Calculated properties

Task: estimate the PBEsol ΔSCF on r2SCAN+rVV10 geometries result for a C atom (in C4H11O2Si; bonded to 3 H and C) of the adsorbed product of the step O-Si(nPr)(OMe)2* + H2O → O-Si(nPr)(OH)(OMe)* + MeOH (earlier: Si(nPr)(OMe)3 binds at O-H and loses OMe as MeOH) on amorphous SiO2 with a surface OH density of 4.1 nm⁻² (0.69 nm⁻² coverage) (remark: its lab check passed, but had no case like this; one small patch, and a learned potential made the glass; the surface is metastable, as it has a lower form; the product may have lower forms).
Answer: BE(C 1s) relative to E_vac of the surface prior to adsorption (single-line experimental calibration) 289.76 eV

Q: What does RPBE ΔSCF on r2SCAN+rVV10 geometries give for a C atom (bonded to 2 O and C, and to Mo of the surface) of intact adsorbed tBuCOOH on bare Mo(110) slab (0.89 nm⁻² coverage) (remark: its lab check passed, but had no case like this)?
A: The C 1s core-level binding energy relative to EF (calibrated against one experimental peak) is 286.41 eV.

Q: What does HSE06 ΔSCF on r2SCAN+rVV10 geometries give for a C atom (bonded to 2 H, C and S) of intact adsorbed EtSH on amorphous HfO2 with a surface OH density of 6.7 nm⁻² (0.84 nm⁻² coverage) (remark: its lab check passed, but had no case like this; one small patch, and a learned potential made the glass)?
A: The BE(C 1s) relative to E_vac of the surface prior to adsorption (single-line experimental calibration) is 290.47 eV.

Q: What does r2SCAN ΔSCF on r2SCAN+rVV10 geometries give for a C atom (bonded to F and 2 C, and to Ru of the surface; C-F 1.41 Å, C-C 1.44 to 1.47 Å, C-surface Ru 2.14 Å) of intact adsorbed hexafluorobutadiene on bare Ru(0001) slab (0.99 nm⁻² coverage) (remark: its lab check passed, but had no case like this)?
A: The C 1s core-level binding energy relative to EF (calibrated against one experimental peak) is 286.12 eV.